With r2SCAN+rVV10 with HSE06 band edges, we obtain for F substituting for Te (F_{Te}) in monoclinic AgZnGaTe3 (space group Cm, #8) (site 2a: 0.5 0 0.73) a zero-phonon line for hole capture in charge state 0 of 0.82 eV, a relaxation energy for hole capture in charge state 0 of 0.68 eV, a mean phonon energy ħω for hole capture at q = 0 of 19 meV, a lower limit on the Huang–Rhys factor for hole capture by a center of charge 0 of 35.2 and a ΔEb (classical, nonradiative hole capture, q = 0) of 0.01 eV. Calculations on Cr substituting for Pd (Cr_{Pd}) in monoclinic PdGeS3 (space group C2/m, #12) with r2SCAN+rVV10 with HSE06 band edges (remark: further charges may be stable) yield a zero-phonon line (ZPL) for electron capture at q = +1 of 1.99 eV, a lattice reorganization energy λ (e⁻ capture, initial q = +1) of 0.46 eV, a mean phonon energy of the q → q − 1 electron-capture transition with q = +1 of 25 meV, a lower-bound estimate of the Huang–Rhys parameter S for electron trapping in charge state +1 of 18.8, a classical activation energy for non-radiative electron capture by a centre of charge +1 of 1.26 eV and a free-to-bound emission peak (radiative electron capture, initial q = +1) of 1.52 eV.